Calculated properties

Crystal, Symmetry, Theory, Calculated electronic band gap [eV]
Zn2GaAl2 intermetallic, "P-3m1, #164", HSE, 0.00
AsGaIn2P2, "I-4m2, #119", r²SCAN50, 3.42